DFT results

| formula | space group | case | functional | remark | surface energy σ [J/m²] |
|---|---|---|---|---|---|
| Sc<sub>6</sub>Mg<sub>2</sub>O | Fm-3m, no. 225 | (111) slab, 20.8 Å film | MACE-MPA-0 (machine-learned potential) | - | 1.20 |
| Hf3CoGe2 | Pnma | (100) surface, 15.8 Å film | r2SCAN+rVV10 | - | 2.08 |
| W<sub>4</sub>Ti | I4/m, no. 87 | (110) slab, 10.0 Å film | HSE06 | doubtful: it includes the strain energy of another functional's geometry | 4.15 |
| AlNb<sub>4</sub>GeC<sub>2</sub> | P-6m2, no. 187 | (11-20) slab, 6.3 Å film | HSE06 | doubtful: it includes the strain energy of another functional's geometry | 2.58 |
| Ga<sub>3</sub>NiCo<sub>2</sub> | P4/mmm, no. 123 | (110) slab, 5.9 Å film | PET-OMat-S (machine-learned potential) | - | 1.32 |
| DyRbO<sub>2</sub> | R-3m, no. 166 | (11-20) slab, 3.5 Å film | PET-OMat-S (machine-learned potential) | - | 0.66 |
| ZnCo<sub>3</sub> | P4/mmm, no. 123 | (110) slab, 3.6 Å film | PBEsol+SOC | doubtful: it includes the strain energy of another functional's geometry | 2.33 |
| MoFe2Al | Fm-3m | (110) surface, 4.1 Å film | PET-OMat-S (machine-learned potential) | not the ground state | 2.22 |